Simulation summary

r²SCAN run on rhombohedral Al4Ni2PdRu (R-3m, rhombohedral) finished: density of states at the Fermi level = 0.46 per eV per atom